PBEsol ΔSCF on HSE06 geometries gives a Zr atom (bonded to 5 O at 1.88 to 2.31 Å; 4.2 Å from the defect's centre; 2.0 Å into the amorphous Hf0.5Zr0.5O2 from the interface) at an O vacancy (charge +2; 5.6 Å into the amorphous Hf0.5Zr0.5O2 from the interface) in a stack of amorphous Hf0.5Zr0.5O2 on amorphous SiO2 (remark: atoms' shifts narrowly missed their lab check; one small model of the interface; includes a wider rearrangement of the stack) a Zr 3d XPS peak shift toward higher binding energy from the average position inside the amorphous Hf<sub>0.5</sub>Zr<sub>0.5</sub>O<sub>2</sub> before the defect is introduced of 0.10 eV, an initial-state term of the Zr 3d XPS chemical shift, measured from the mean peak position within the amorphous Hf<sub>0.5</sub>Zr<sub>0.5</sub>O<sub>2</sub> layer of the model without the defect of -0.03 eV and a screening contribution to the Zr 3d binding-energy shift with respect to the average inside the a-Hf<sub>0.5</sub>Zr<sub>0.5</sub>O<sub>2</sub> without the defect of 0.13 eV.
PBEsol ΔSCF on r2SCAN geometries gives a vacancy of O next to a vacancy of O in ZrSiO4 [I41/amd] (charge -2, atom: Zr with 5 O at 2.14 to 2.52 Å and 1 Si at 2.69 Å, 1.7 Å from the defect) (remark: such values missed their lab check, which had only other elements; less sure, as charge may have moved towards the hole) a Zr 3d binding energy shift with respect to the pristine bulk of -2.95 eV.